Q: What does DFT-r2SCAN give for Cd4SeSPo2 (I-4)?
A: The S-wave velocity of the polycrystalline material is 1.468 km/s and the Θ$_{D}$ (elastic) is 154.6 K.

Task: estimate the MACE-MPA-0 (machine-learned potential) result for monoclinic ordered Sc$_{4}$Se$_{1.5}$S$_{1.5}$ (C2/m, no. 12).
Answer: S-wave velocity of the polycrystalline material 3.148 km/s and Θ$_{D}$ (elastic) 379.9 K

Q: What does PET-OMat-S (machine-learned potential) give for rhombohedral Pd$_{3}$Ni$_{3}$Ag$_{2}$AuIn$_{6}$ (R3, no. 146)?
A: The S-wave velocity of the polycrystalline material is 1.729 km/s and the Θ$_{D}$ (elastic) is 218.6 K.

Q: What does DFT-PBEsol give for orthorhombic TiSnSi$_{2}$O$_{8}$ (Pmmm, no. 47)?
A: The S-wave velocity of the polycrystalline material is 4.983 km/s and the Θ$_{D}$ (elastic) is 775.1 K.

Q: What does PET-MAD-S 1.6 (machine-learned potential) give for monoclinic Ir-Rh-Sn compound Ir$_{3}$Rh$_{5}$Sn$_{4}$ (Pm, no. 6)?
A: The S-wave velocity of the polycrystalline material is 2.005 km/s and the Θ$_{D}$ (elastic) is 267.7 K.

Task: estimate the DFT-PBEsol result for tetragonal Mn-Ir-Al compound MnIr$_{2}$Al$_{3}$ (P4/mmm, no. 123).
Answer: S-wave velocity of the polycrystalline material 3.222 km/s and Θ$_{D}$ (elastic) 453.7 K

Q: What does MACE-MPA-0 (machine-learned potential) give for orthorhombic Ba-Zn-Hg-In compound Ba$_{6}$Zn$_{2}$HgIn$_{3}$ (Immm, no. 71)?
A: The S-wave velocity of the polycrystalline material is 1.738 km/s and the Θ$_{D}$ (elastic) is 171.6 K.

Task: estimate the PET-MAD-S 1.6 (machine-learned potential) result for Y3Pd3ZnCd2 (Amm2).
Answer: S-wave velocity of the polycrystalline material 1.887 km/s and Θ$_{D}$ (elastic) 229.0 K

Q: What does DFT-PBEsol give for orthorhombic ordered Hf$_{0.5}$Zr$_{0.5}$IrW (Imm2, no. 44)?
A: The S-wave velocity of the polycrystalline material is 2.435 km/s and the Θ$_{D}$ (elastic) is 315.2 K.

Task: estimate the MACE-MPA-0 (machine-learned potential) result for triclinic ordered ZnSi$_{0.75}$Ge$_{0.25}$O$_{3}$ (P$\bar{1}$, no. 2).
Answer: S-wave velocity of the polycrystalline material 4.572 km/s and Θ$_{D}$ (elastic) 731.6 K

Task: estimate the MACE-MPA-0 (machine-learned potential) result for rhombohedral Cd$_{6}$S$_{5}$O (R3, no. 146).
Answer: S-wave velocity of the polycrystalline material 1.783 km/s and Θ$_{D}$ (elastic) 206.5 K

Task: estimate the DFT-PBEsol result for Sr2ZnPAs (P21/m).
Answer: S-wave velocity of the polycrystalline material 2.038 km/s and Θ$_{D}$ (elastic) 226.4 K